According to SOGGA, BaSrCa6Se8 (Imm2) has a directionally averaged hole effective mass (harmonic mean) of 0.402 m_0 and a mixing enthalpy with respect to Imma BaCa3Se4 and Imma SrCa3Se4 of 3.760 meV atom⁻¹.